First-principles data

## slab model of the orthorhombic Pca21 HfO2 (001) surface (free-standing, 6 cation layers), bulk polarization along c, both surfaces with 1 H2O adsorbed apiece per 26 Å² cell, surface polarity assigned as cleaved
r2SCAN+rVV10 results
remark: not checked against measurements; the film left that phase as it relaxed, and what it became depends on the search
mean bond length of O bound to 3 cations (at the polarization's positive face): 2.09 Å
mean Bader charge of O bound to 3 cations (at the polarization's positive face): -1.32 e